| formula | symmetry | system | theory | remark | formation energy [eV] |
|---|---|---|---|---|---|
| Mg2MnRh3 | P4/mmm | neutral Mn vacancy, 24-atom cell, from the pure elements | DFT (PBEsol) | - | 2.18 |
| TaNbW6 | P4/mmm | neutral Ta vacancy, 32-atom cell, from the pure elements | PET-OMat-S (machine-learned potential) | - | 4.30 |
| LaPd3S4 | Pm-3n, No. 223 | v_Pd^0, 32-atom cell, μ_i = μ_i(pure element) | HSE06 hybrid DFT | doubtful: it includes the strain energy of another functional's geometry | 0.86 |
| Ga4Al6P5Sb5 | P1, No. 1 | v_Sb^0 (site 3 of 5), 40-atom cell, μ_i = μ_i(pure element) | r2SCAN meta-GGA | - | 3.43 |